Simulation summary

1. NiCaGe2 in Cmcm, #63, after r2SCAN structural relaxation, unit cell with c < a < b: DFT-PBEsol ⟨v_F⟩ 6.26 ×10⁵ m/s
2. methylated amorphous SiO2 (a model of SiOCH), with 2.8 Si-CH3 and 1.4 OH per nm², reaction [CHO2]* + Ru(tmm)(CO)3 → [CHO2]Ru(tmm)(CO)2* + CO (Ru(tmm)(CO)3 = tricarbonyl(trimethylenemethane)ruthenium) at a full inhibitor layer of HCOOH (bound by HCOOH + OH* → CHO2* + H2O; 1.4 per nm²), less one molecule per cell,, 1.45 nm² cell: r2SCAN+rVV10 (remark: not checked against measurements; from a constrained structure, not a true saddle; one patch of a glass that a learned potential made; the slab may have a lower form) transition-state energy referenced to the reactants at infinite separation 1.42 eV, activation barrier relative to the adsorbed state 1.96 eV